Calculated properties

| compound | system | theory | remark | C_Q(⁶⁷Zn) [MHz] |
|---|---|---|---|---|
| low-density amorphous InGaZnO$_{4}$ (5.53 g/cm³) | Zn atom (bonded to 3 O; to 4 O without the defect; 2.58 Å from the defect) at an O vacancy holding two H (charge +2; as one H on metal and a hydroxyl; the missing O was bonded to 2 In and 1 Zn; nearest metals In at 2.1 Å, In at 2.1 Å, Zn at 2.6 Å, Zn at 3.6 Å and Zn at 3.6 Å) | LAK on r²SCAN geometries | such values missed their lab check; a learned potential made the glass | 54.6 |